DFT results

At the r2SCAN molecular dynamics level, the recoil ejection of GeF from the surface of bare p(2×2) buckled-dimer (100) surface of germanium modified by adding 6.3 fluorine atoms per square nanometer (kick along the outward normal to the group GeF as a whole, which has 3 Ge-Ge bonds to the surface and whose Ge lies 1.64 Å below the highest atom, 1.28 nm² cell at 0 K, one trajectory after a recoil of 6.209 eV) shows a rise in potential energy 15.37 fs into the simulation of 0.82 eV, a rise in potential energy 31.95 fs into the simulation of 2.29 eV, a rise in potential energy 50.79 fs into the simulation of 3.10 eV, a rise in potential energy 73.67 fs into the simulation of 3.27 eV, a rise in potential energy 96.55 fs into the simulation of 3.33 eV and a rise in potential energy 122.71 fs into the simulation of 3.66 eV.